Computed values

orthorhombic Ho4NiBi3 [Pmm2], spin-restricted; r2SCAN; volume: 28.8 Å³ per atom
Cd4Zn [P-3m1]; r2SCAN+rVV10; energy of formation: 0.06 eV per atom
cubic NaLiBa2H6 [Fm-3m]; r2SCAN; energy of formation: -0.55 eV per atom
In2O3: In2O3 with 4 F added and 1 O removed, in charge state −1, structure ec2a48; PBEsol; energy from the start: 0.66 eV
tetragonal barium cyanamide, (1 0 0) facet; r2SCAN+rVV10; surface energy: 0.77 J/m²
LiSnBr3 [R3c]; r2SCAN+rVV10; density: 4.22 g/cm³; energy above competing phases: 25 meV/atom; cohesive energy: 3.08 eV/atom
tetragonal CsYNi4As4 [P4/mmm]; r2SCAN; energy of formation: -0.63 eV per atom
Na3PO4 [I-42m]; r2SCAN; energy of formation: -2.32 eV per atom [experiment: Na3PO4 (P-421c): formation enthalpy -1917.4 kJ/mol (298 K)]
rhombohedral Er2ZrNi2 [R-3], H in an interstitial position; r2SCAN (remark: 4f moments left out); binding energy of one added H atom: 1.09 eV; volume that one added H atom takes up: -1.4 Å³; change of the cell's net moment with one H atom added: 0.00 μB
monoclinic Ta3Ir2Pd7 [C2/m]; r2SCAN; net moment: 0.00 μB per atom
Er2ScNi2 [R-3]; r2SCAN (remark: 4f moments left out); net moment: 0.00 μB per atom
Y2Mg2Nb3B12 [P-6m2], (0001) surface; RPBE; adsorption energy of H by RPBE: -0.11 eV; adsorption energy of CH3 by RPBE: 1.09 eV; adsorption energy of H less that of CH3 by RPBE: -1.21 eV
SnGeS2 [P21/m]; vdW-DF3-opt2; volume: 22.7 Å³ per atom
FeB-type hafnium monosilicide; r2SCAN; energy of formation: -0.86 eV per atom [experiment: formation enthalpy -142 kJ/mol (298 K)]
orthorhombic LiGe2N3 [Cmc2_1]; r2SCAN; electronic permittivity by r2SCAN: 4.82
Si3As2I3 [P312], (0001) surface; HSE06, with the vacuum from r2SCAN+rVV10; ionisation energy by HSE06: 5.82 eV; electron affinity by HSE06 at the most stable face: 3.82 eV
tetragonal Ni5Al4As [P4/mmm]; PET-MAD, harmonic (on a structure that the potential relaxed and DFT didn't); lowest optical phonon at Γ (negative if imaginary) by a learned potential: 51 cm⁻¹; highest phonon at Γ without the LO shift by a learned potential: 371 cm⁻¹; lowest phonon among the waves that double the cell (negative if imaginary) by a learned potential: 30 cm⁻¹; most imaginary phonon (negative, or 0 if there is none) by a learned potential: 0 cm⁻¹; top of the phonon spectrum by a learned potential: 371 cm⁻¹; mean phonon frequency by a learned potential: 203 cm⁻¹
rhombohedral PbMg(CO3)2 [R32]; r2SCAN; density: 4.99 g/cm³; energy above competing phases: 26 meV/atom; cohesive energy: 5.51 eV/atom
monoclinic Na4Mg3Sb2O10 [C2/m]; r2SCAN; density: 4.28 g/cm³; cohesive energy: 4.44 eV/atom
V3ReRu4Ge2 [R-3m], (0001) surface; RPBE (remark: on the Ru side of (0001), nearest to V); energy of N2's fragments side by side in RPBE: -0.91 eV
crystal of WS2 with tantalum doping of 10^19.25 per cm³, thermally annealed at 425 °C following 800 °C growth at anion share 0.7 under hydrogen at 10^−3.5 bar; HSE06 defect energies with mass action (remark: hydrogen from H2 or its compound with the anion, whichever gives it the lower chemical potential; an upper limit); log10 of the compensating charge per cm³: 12
CrB-type SrGe [Cmcm]; PBE; net moment: 0.00 μB per atom
triclinic RuSb2Te [P-1], (-1 1 1) facet; r2SCAN+rVV10 (remark: may be polar); surface energy: 1.01 J/m²
hexagonal LaTaO2F4 [P6_3/m]; r2SCAN; volume: 14.5 Å³ per atom
orthorhombic Zr2GaAl2Sn [Pmma]; r2SCAN; bulk modulus: 101 GPa
cubic strontium zirconate; r2SCAN+rVV10; energy of formation: -3.60 eV per atom [experiment: SrZrO3 (Pnma): formation enthalpy -1767.3 kJ/mol (298 K)]
tetragonal Rb2SnI2Cl2 [I4/mmm]; r2SCAN+rVV10; density: 3.72 g/cm³; energy above competing phases: 32 meV/atom; cohesive energy: 3.05 eV/atom
trigonal Li2Lu2Cu2P3 [P-3m1]; r2SCAN; density: 6.81 g/cm³; energy above competing phases: 30 meV/atom; cohesive energy: 4.35 eV/atom; states at Fermi level: 0.17 per eV per atom
NaCaLaCl6 [P3]; r2SCAN; volume: 23.7 Å³ per atom
tetragonal Ac2ScSiAs [P4/nmm]; r2SCAN (remark: the magnetic order is undecided); net moment: 0.00 μB per atom
BaPt [Cmcm]; PBE; density: 9.17 g/cm³; energy above competing phases: 53 meV/atom; cohesive energy: 4.46 eV/atom; states at Fermi level: 0.13 per eV per atom
Li2Pt [P6/mmm], (10-10) surface; r2SCAN; work function: 2.70 eV